Calculated properties

MoSi2 [Fmmm], neutral Mo-on-Si antisite, under +0.75% of biaxial strain in the (110) plane, 27-atom cell, Si-rich
functional: MACE-MPA-0 (machine-learned potential)
formation enthalpy: 3.98 eV

ScInAlN3 [P3m1], neutral H interstitial, 24-atom cell, from the pure elements
functional: PET-OMat-S+D3(BJ) (machine-learned potential)
formation enthalpy: 1.48 eV